DFT results

Crystal  Space group  System  Functional  Remark  Result
InGaZnO4  P2/m  Zn on Ga's site, with its cations ordered, net spin 1 μB at charge 0 and 0 μB at charge -1  HSE06  -  mass-weighted structural difference ΔQ = (Σ mi ΔR_i²)^½ between charge states 0 and -1 2.64 amu^½ Å; maximum atomic displacement between charge states 0 and -1 0.13 Å
monoclinic HfO2  P21/c  Au on Hf's site, net spin 1 μB at charge -4 and 0 μB at charge -5  DD-r²SCAN  it has rearranged away from the named sites; one charge is never the lowest (negative U); an unsure charge correction  mass-weighted structural difference ΔQ = (Σ mi ΔR_i²)^½ between charge states -4 and -5 4.88 amu^½ Å; maximum atomic displacement between charge states -4 and -5 0.32 Å
4H-carborundum  P63mc, hexagonal  Cu_Si center, h configuration on the Si sublattice, M(q = -2) = 1 μ_B, M(q = -3) = 0 μ_B  HSE06  -  mass-weighted structural difference ΔQ = (Σ mi ΔR_i²)^½ between charge states -2 and -3 0.53 amu^½ Å; maximum atomic displacement between charge states -2 and -3 0.05 Å
β-trisilicon tetranitride  -  O_N center, on N bonded to 3 Si at 1.74 Å on average, magnetization 1 μB per cell at charge -2 and 0 μB per cell at charge -3, not the lowest-energy form at charge -2  HSE06  it has rearranged away from the named sites; one charge is never the lowest (negative U)  mass-weighted structural difference ΔQ = (Σ mi ΔR_i²)^½ between charge states -2 and -3 1.41 amu^½ Å; maximum atomic displacement between charge states -2 and -3 0.18 Å
α-quartz silicon(IV) oxide  -  Si_i center, overall spin moment 0 μB when the defect charge is +2, 1 μB when it is +1, metastable arrangement when it is +1  r2SCAN  -  mass-weighted structural difference ΔQ = (Σ mi ΔR_i²)^½ between charge states +2 and +1 8.16 amu^½ Å; maximum atomic displacement between charge states +2 and +1 0.81 Å
monoclinic zirconium(IV) oxide  -  Cr_Zr center, total spin moment of 1 μB in the +1 charge state and 2 μB in the 0 charge state  HISS  -  mass-weighted structural difference ΔQ = (Σ mi ΔR_i²)^½ between charge states +1 and 0 3.00 amu^½ Å; maximum atomic displacement between charge states +1 and 0 0.28 Å
beta-Ga2O3  C2/m  As on O's site, on the O site with 3 Ga neighbours at a mean 1.91 Å, net spin 1 μB at charge +2 and 0 μB at charge +1, in a metastable form at charge +1  HSE06  one charge is never the lowest (negative U)  mass-weighted structural difference ΔQ = (Σ mi ΔR_i²)^½ between charge states +2 and +1 2.97 amu^½ Å; maximum atomic displacement between charge states +2 and +1 0.16 Å
wurtzite gallium mononitride  P63mc, hexagonal  Sr_Ga center, total spin moment of 2 μB in the +1 charge state and 1 μB in the 0 charge state  r2SCAN  one charge would lose its carrier to a band  mass-weighted structural difference ΔQ = (Σ mi ΔR_i²)^½ between charge states +1 and 0 2.19 amu^½ Å; maximum atomic displacement between charge states +1 and 0 0.16 Å
c-elemental silicon  -  B_Si-Ni_i associate, total spin moment of 1 μB in the 0 charge state and 0 μB in the -1 charge state  DD-r²SCAN  -  mass-weighted structural difference ΔQ = (Σ mi ΔR_i²)^½ between charge states 0 and -1 1.73 amu^½ Å; maximum atomic displacement between charge states 0 and -1 0.17 Å
hafnon (hafnium(IV) silicate)  -  P_Si center, total spin moment of 0 μB in the +1 charge state and 1 μB in the 0 charge state  r2SCAN  one charge is never the lowest (negative U)  mass-weighted structural difference ΔQ = (Σ mi ΔR_i²)^½ between charge states +1 and 0 3.53 amu^½ Å; maximum atomic displacement between charge states +1 and 0 0.38 Å